First-principles data

a shorted capacitor of tetragonal (P4mm) BaTiO3 (001) between Pt(001) electrodes, 17 cation planes thick, ending in TiO2, fcc Pt strained to fit the film, abrupt single-domain model, with Sn in place of all the outermost cations at its top interface, polarized toward the top interface, reached by spontaneous reversal from the opposite polarity, planes counted from the interface that the polarization points away from by r2SCAN+rVV10 (remark: not checked against measurements) → density of states at the Fermi level in cation plane 1 0.11 per eV per cation, density of states at the Fermi level in cation plane 2 0.0077 per eV per cation, density of states at the Fermi level in cation plane 3 0.0047 per eV per cation, density of states at the Fermi level in cation plane 4 0.00013 per eV per cation, density of states at the Fermi level in cation plane 5 0.00013 per eV per cation, density of states at the Fermi level in cation plane 6 2.4e-06 per eV per cation
(111)-oriented polar orthorhombic HfO2 (space group Pca2_1) between short-circuited (0001)-oriented ruthenium electrodes, 6 cation planes thick, hcp Ru strained to fit the film, abrupt single-domain model, polarization counted from cubic fluorite, with 1 O removed for each outermost cation at its top interface, polarized toward the top interface, planes counted from the interface that the polarization points away from by r2SCAN+rVV10 (remark: not checked against measurements) → density of states at the Fermi level in cation plane 1 0.12 per eV per cation, density of states at the Fermi level in cation plane 2 0.0060 per eV per cation, density of states at the Fermi level in cation plane 3 0.00035 per eV per cation, density of states at the Fermi level in cation plane 4 0.00081 per eV per cation, density of states at the Fermi level in cation plane 5 0.017 per eV per cation, density of states at the Fermi level in cation plane 6 0.28 per eV per cation